Simulation summary

Formula  Symmetry  System  Method  Remark  Result
K + Fe system (two neutral atoms in free space)  -  lowest-energy electronic solution found  scalar-relativistic r2SCAN  -  energy of the HOMO with the atoms 1.1 Å apart -5.03 eV; energy of the HOMO with the atoms 1.2 Å apart -4.38 eV; energy of the HOMO with the atoms 1.3 Å apart -3.87 eV; energy of the HOMO with the atoms 1.4 Å apart -3.35 eV; energy of the HOMO with the atoms 1.5 Å apart -2.98 eV; energy of the HOMO with the atoms 1.6 Å apart -2.72 eV
monoclinic HfO₂  P2₁/c, #14  Ru at an interstitial site (Ruᵢ), charge +3, spin 1/2, about Ci symmetry, nucleus: O with 1 Ru at 1.98 Å and 3 Hf at 2.19 to 2.22 Å, 1.98 Å from the atom with the most spin, mean of 2 alike  DFT-HSE06  -  oxygen-17 hyperfine interaction tensor eigenvalue closest to zero 5.13 MHz; principal component of A(¹⁷O) with the second-largest magnitude 6.85 MHz; ¹⁷O HFC principal value Aii (greatest in magnitude) -27.4 MHz; core-polarization contribution to the ¹⁷O isotropic hyperfine coupling constant 7.86 MHz
interstitial C at the (211) twin boundary in θ-CuAl2  -  A = 0.74 nm² per solute  DFT-r2SCAN  not checked against measurements  segregation energy at the most stable site, relative to an interstitial site in bulk CuAl₂ (negative = favourable) -0.20 eV
amorphous Ta2O5 between TiN(001) electrodes with 5.2 more O per nm²  -  model's 3 O atoms bonded to two Ta and one Ti in the amorphous Ta2O5 in a stack  PBEsol on r2SCAN geometries  atoms' shifts narrowly missed their lab check; one small model of the interface; the shift's zero is unsure by a few tenths of an eV  average initial-state contribution to the O 1s binding-energy shift, measured from the mean line 3 to 5.5 Å into the amorphous Ta₂O₅ from the metal 0.05 eV; minimum initial-state O 1s binding energy minus the mean value in the amorphous Ta₂O₅ layer 3–5.5 Å from the metal -0.10 eV; highest initial-state O 1s chemical shift referenced to the mean peak position in amorphous Ta₂O₅ between 3 and 5.5 Å from the metal 0.31 eV
amorphous InGaZnO₄ generated with a cooling rate of 3 K/ps  -  In atom (neighbours O at 2.10, 2.11, 2.15, 2.18, 2.19 and 2.26 Å; nearest metal Ga at 2.98 Å), quenched, defect-free, sample ID 7  HSE06 ΔSCF on r2SCAN geometries  not checked against measurements; a learned potential made the glass  EB(In 3d) − ⟨EB(In 3d, defect-free film)⟩ -0.63 eV
the reaction CH3NH2* → CH2NH2* + H* on Co/Si-terminated CoSi2(110)  -  -  harmonic transition-state theory on optB88-vdW//rev-vdW-DF2  the same calculation in rev-vdW-DF2 missed its lab check on barriers  log10(k1/s⁻¹), forward step, T = 200 °C -0.2; log10(k1/s⁻¹), forward step, T = 300 °C 1.9; log10(k1/s⁻¹), forward step, T = 400 °C 3.4; log10 kb (s⁻¹ per site, unit coverages) at 300 °C 3.1; log10 of the probability of reaction per surface impingement from the gas at 300 °C -4.7
clean Si(001)-2x1  -  reaction SiHCl3(g) → SiCl3* + H* (dissociative adsorption) at the two atoms of one dimer (bare Si and bare Si), in-plane supercell area 2.36 nm²  r2SCAN+rVV10  this method missed its lab check on barriers  surface reaction barrier from the adsorbed reactant, E_act 0.33 eV; saddle-point energy relative to the separated reactants -0.08 eV; activation energy for the back reaction 2.41 eV; Ea,overall (largest energy increase from any state to a later one) 0.33 eV
amorphous Si₃N₄ with surface densities of 4.3 NH₂ and 4.3 NH per nm²  -  trimethoxy(phenyl)silane adsorbed, in-plane cell area 1.16 nm²  transition-state theory on HSE06-D3(BJ)//r2SCAN+rVV10  not checked against measurements; one patch of a glass that a learned potential made; the reference surface relaxed to a lower form; the slab has a lower form  Arrhenius activation energy for molecular desorption (250 °C) 1.00 eV; log10[k_des,mol (s⁻¹)] at 150 °C 6.6; log10[k_des,mol (s⁻¹)] at 250 °C 8.9; log10[k_des,mol (s⁻¹)] at 350 °C 10.4; log10[k_des,mol (s⁻¹)] at 450 °C 11.5
surface step MoCl* + H* → Mo* + HCl* on a Mo(111) surface  -  -  harmonic transition-state theory on RPBE//rev-vdW-DF2  freeing the products takes more than this barrier; the saddle is mainly another motion than the bond's breaking; a reactant or product has no intact minimum  log10 k_fwd (s⁻¹ per site, unit coverages) at 200 °C -12.8; log10 k_fwd (s⁻¹ per site, unit coverages) at 300 °C -8.0; log10 k_fwd (s⁻¹ per site, unit coverages) at 400 °C -4.7
amorphous indium gallium zinc oxide with an atomic ratio of In:Ga:Zn = 1:2:1  -  O atom (bonded to 1 In, 1 Ga and 1 Zn at 1.83 to 2.19 Å), quenched, defect-free, sample ID 2  r2SCAN with semicore states  such values missed their lab check; a learned potential made the glass  oxygen-17 quadrupolar coupling C_Q 3.59 MHz
halite-structured Al₀.₆₇Sc₀.₃₃N with a cation-site Ti occupancy of 4.17% and an anion-site C occupancy of 4.17%  -  stress-free, Al₃₀Sc₁₆Ti₂C₂N₄₆ SQS supercell, one configuration  r2SCAN+rVV10  -  average QTAIM atomic charge of Al 2.52 e; average QTAIM atomic charge of Sc 1.89 e; average QTAIM atomic charge of Ti 2.00 e; average QTAIM atomic charge of N -2.28 e; average QTAIM atomic charge of C -2.52 e
non-crystalline SiO₂ with 4.1 surface OH groups per square nanometer  -  reaction O-[C4H12NSi]* + Ru(acac)3 → O-Ru(acac)2* + [C4H12NSi]acac (Ru(acac)3 = tris(acetylacetonato)ruthenium) at a full inhibitor layer of bis(dimethylamino)dimethylsilane (bound by SiMe2(NMe2)2 + H* → SiC4H12N* + C2H7N; 2.1 per nm²), less one molecule per cell,, at a gas pressure of 10 Pa, in a 1.45 nm² simulation cell  transition-state theory on optB88-vdW//r2SCAN+rVV10  not checked against measurements; one patch of a glass that a learned potential made; the reference layer relaxed to a lower form; the slab has a lower form; with estimated vibrations  log10 of the forward rate constant from the adsorbed state (s⁻¹) at 250 °C -24.1
clean Rh(111)  -  N atom (bonded to 2 C and Si, and to Rh of the surface; one of 2 alike) of intact adsorbed SiH(NMe2)3, adsorption density 1.01 nm⁻²  r2SCAN ΔSCF on r2SCAN+rVV10 geometries  not checked against measurements; partly dissociated, with a bond stretched by over 18%; at best metastable, as a reacted form is lower  N 1s core-electron binding energy shift (ΔCEBE) from N attached to 2 C and one Si in gaseous (Me2N)3SiH, with the substrate's pre-adsorption work function φ added -0.41 eV; initial-state part of the N 1s shift (relative to N bonded to 2 C and Si in gaseous SiH(NMe2)3, after adding the adsorbate-free surface's work function) 2.61 eV; final-state (screening) part of the N 1s shift (relative to N bonded to 2 C and Si in gaseous SiH(NMe2)3, after adding the adsorbate-free surface's work function) -3.02 eV
gas-phase dissociative electron attachment e⁻ + Ir(CO)(CNMe) → Ir(CO) + CNMe⁻ (as loosely held pieces)  -  CNMe: methyl isocyanide  PBE0-D3(BJ)//ωB97X-D3(BJ)  not checked against measurements  thermodynamic threshold energy at 0 K 2.78 eV
SrTiO₃ perovskite with 1 Zn on Ti sites and 1 oxygen vacancy per 4 f.u.  -  minimum-energy configuration among those sampled, fully optimized, Cm symmetry, a ≤ b ≤ c in pseudocubic notation  r2SCAN+rVV10  not checked against measurements; its symmetry isn't settled; omits the quantum motion that keeps real SrTiO3 non-polar; includes local shifts around the defects  mean polar off-centring of titanium along the a axis 0.014 Å; site-averaged Ti polar displacement δb 0.000 Å; c component of the average Ti polar displacement 0.130 Å
[11̄00]-tilt symmetric grain boundary on (112̄8) in hcp-Ru  -  -  LAK + Landauer transport  the same calculation in r2SCAN missed its lab check  specific resistance 0.754 fΩ m²; R̄ 57.0 %; conductance per area from the Landauer formula 0.7551 ×10¹⁵ S/m²
H₂O adsorbed on a diamond (111) slab with each outermost C capped by one H  -  molecular adsorption, coverage 1.14 nm⁻²  rev-vdW-DF2//r2SCAN+rVV10  not checked against measurements  adsorption energy (negative if bound) -0.10 eV
electron-attachment-induced cleavage of vapor-phase SiFClBr₂ into neutral SiFBr₂ and the atomic chlorine anion  -  -  ωB97M-V//ωB97X-D3(BJ)  not checked against measurements  thermodynamic threshold energy at 0 K 1.16 eV
hydrogen-free silicon oxycarbide glass with 9 atomic percent carbon (simulated as Si₄₂C₁₀O₆₄)  -  one CO2 molecule, one cell's bottleneck, ring atoms: 10 Si + 1 C + 9 O, center to nearest atom of undisturbed glass: 2.43 Å, shortest contact: C–O 2.52 Å  PBE0-D3(BJ) on r2SCAN+rVV10 geometries  not checked against measurements; the glass is a bond-switching model; for the intact gas, which may also react with the glass  activation energy for permeation, from the gas phase to the top of the easiest path through the glass 0.43 eV; ETS − E_min for diffusion (TS: highest point of the easiest path through the glass, min: lowest-energy site) 0.90 eV
gaseous CrO2H2  -  name: dihydridodioxochromium  binary-encounter-Bethe (BEB) theory on Hartree-Fock orbitals with an ωB97M-V threshold  not checked against measurements; its ionization threshold is unsure; Hartree-Fock's electronic state may differ from DFT's  peak electron-impact total ionization cross section (TICS) 6.28 Å²; electron energy at the ionization cross section maximum 97 eV
freestanding anatase-phase (I41/amd) TiO₂ nanosheet with (112) faces and 4 cation layers  -  uncovered surfaces  r2SCAN+rVV10  not checked against measurements  interlayer spacing between cation layers 1 and 2 (numbered from the surface, averaged over both faces) 2.271 Å; interlayer spacing between cation layers 2 and 3 (numbered from the surface, averaged over both faces) 2.317 Å
an isolated pair of neutral Sc and Zr atoms  -  lowest electronic state found  scalar-relativistic r2SCAN  -  energy of the HOMO with the atoms 1.2 Å apart -2.87 eV; energy of the HOMO with the atoms 1.3 Å apart -2.91 eV; energy of the HOMO with the atoms 1.4 Å apart -2.71 eV; energy of the HOMO with the atoms 1.5 Å apart -2.80 eV; energy of the HOMO with the atoms 1.6 Å apart -2.63 eV; energy of the HOMO with the atoms 1.8 Å apart -2.50 eV
BCC Nb asymmetric tilt GB (Σ3, GB planes (221̄)/(001), tilt axis [11̄0])  -  -  DFT-r2SCAN  not checked against measurements  work of separation of the interface 4.15 J/m²
reactant complex of the gas-phase ligand exchange Ru(C2H5)Cp(CO)2 + AlH3 → RuHCp(CO)2 + AlH2(C2H5)  -  singlet state  PBE0-D3(BJ)//ωB97X-D3(BJ)  not checked against measurements  ΔH_298 with respect to the isolated reactants -39.5 kJ mol⁻¹
gaseous GeBr3⁻  -  singlet, anion of: tribromogermyl radical  ωB97X-D3(BJ)  -  harmonic vibrational frequency of mode 1 of 6 (ascending order) 78 1/cm; harmonic vibrational frequency of mode 2 of 6 (ascending order) 79 1/cm; harmonic vibrational frequency of mode 3 of 6 (ascending order) 106 1/cm; harmonic vibrational frequency of mode 4 of 6 (ascending order) 233 1/cm; harmonic vibrational frequency of mode 5 of 6 (ascending order) 233 1/cm; harmonic vibrational frequency of mode 6 of 6 (ascending order) 259 1/cm
ferroelectric TaLiO₃  -  Ti on the Li site (Ti_Li)  DD-RSH-CAM  -  shortest Ti–O bond length, q = 0 2.10 Å; off-centre displacement of the Ti atom at charge 0 0.28 Å; shortest Ti–O bond length, q = -1 2.09 Å; off-centre displacement of the Ti atom at charge -1 0.33 Å
amorphous indium gallium zinc oxide with an atomic ratio of In:Ga:Zn = 1:3:6  -  O atom (bonded to 1 In and 3 Zn; 2.73 Å from the defect) at an O vacancy holding one H (charge -1; as H on metal; the missing O was bonded to 1 Ga and 3 Zn; nearest metals Zn at 1.4 Å, Zn at 1.4 Å, Zn at 1.6 Å, Zn at 3.4 Å and Zn at 3.4 Å)  LAK on r2SCAN geometries  such values missed their lab check; a learned potential made the glass; metals trap two of the electrons, and in HSE06 such forms are almost never as stable as charge +1  oxygen-17 quadrupolar coupling C_Q 2.33 MHz
HfSiO₄  I4₁/amd, #141  Hf vacancy (V_Hf), total magnetization (μB): 1 for q = -1, 0 for q = -2  DFT-HSE06  one charge is never the lowest (negative U)  generalised configuration coordinate offset ΔQ between the -1 and -2 charge states 2.67 amu^½ Å; largest atom displacement on changing charge state, -1/-2 0.16 Å
NO adsorbed on bare TiN(100)  -  coverage 0.86 per nm², intact  rev-vdW-DF2  the same calculation in r2SCAN+rVV10 missed its lab check  adsorption energy (negative if bound) -1.92 eV
In on B's site beside an adatom of H in free-standing monolayer h-BN  -  -  rev-vdW-DF2  depends on the cell's size; not checked against measurements  formation energy when neutral (from solid In, H2 gas and α-B) 5.39 eV
Sn-doped anatase TiO₂ (1 Sn replacing Ti per 8 f.u.)  -  (001) layer biaxially strained by +2%, P2 space group  HSE06 on r2SCAN+rVV10 geometries  not checked against measurements  calculated Eg 3.6 eV
gas-phase reaction As(OEt)3 → As(OH)(OEt)2 + C2H4  -  -  CCSD(T)//PBE0-D3(BJ)  not checked against measurements  ΔrH(298 K) 50.7 kJ mol⁻¹